| compound | space group | system | functional | result |
|---|---|---|---|---|
| MnSi$_5$Th$_3$ | Fdd2, orthorhombic | - | DFT-r2SCAN | density ρ 7.99 g/cc; energy relative to competing phases 34 meV/atom; atomization energy per atom 5.57 eV per atom; DOS at E$_F$ 0.60 per eV per atom |
| CuMg$_2$Zn$_3$(100) | P4$_3$32, cubic | - | DFT-r2SCAN | electron work function 4.04 eV |
| Co$_9$Fe$_5$NiSi$_5$ | Imm2, orthorhombic | - | DFT-r2SCAN | net magnetization 1.44 μ_B/atom |
| Rb₆K₁₂Tm₆RhV₁₁O₄₈ | P31m | - | DFT-r2SCAN | cell volume per atom 16.3 Å3/atom |
| indium thiobromide | R3m, rhombohedral | F$_{\mathrm{S}}$ center | the study of a defect in HSE06 (in r²SCAN+rVV10's lattice) | HSE06 fluorine donor ionization energy 0.47 eV; HSE06 defect acceptor level above the VBM 2.74 eV; HSE06-calculated depth ΔE of the deepest defect level from the closer of E$_c$ and E$_v$ 0.47 eV |
| As$_2$Cs$_6$Se$_7$ | P2$_1$/m, monoclinic | - | HSE06+D3 | net magnetization 0.00 μ_B/atom |
| BFHO$_4$V(001) | P-1, triclinic | - | r²SCAN+U+rVV10 | surface energy γ 0.17 J/m² |
| AsGe$_{16}$N$_{31}$Zn$_{16}$ | P1, triclinic | - | DFT-HSE06 | computed electronic band gap E$_g$ with SOC included 2.48 eV |
| Ba$_2$O$_6$TaZr | Fm-3m, cubic | - | r²SCAN, harmonic | lowest zone-centre optical mode frequency calculated with r2SCAN (negative if imaginary) 111 1/cm; r2SCAN maximum zone-center phonon frequency without the nonanalytic correction 752 1/cm; r2SCAN minimum phonon frequency ω$_{min}$ over cell-doubling modes (< 0 if imaginary) 87 1/cm; frequency of the leading phonon instability in r²SCAN (negative, 0 if no mode is unstable) 0 1/cm; ω$_{max}$ (r2SCAN) 752 1/cm; centre of gravity of the r²SCAN vibrational density of states 293 1/cm |
| digallium pentatelluride | I4/m, tetragonal | - | the study of doping limits (r²SCAN+rVV10, against HSE06's band edges) | VBM-referenced Fermi energy at the hole-doping limit 0.11 eV; n-type dopability limit below the conduction-band minimum (CBM) 0.29 eV |
| GdO$_6$Rb$_3$Sc$_2$ | I-42d, tetragonal | - | DFT-r2SCAN | shear modulus μ 15 GPa; elastic modulus (E) 40 GPa |
| TiNb10VB24 | P-6m2 | - | DFT-r2SCAN | ΔH$_f$ -0.78 eV per atom |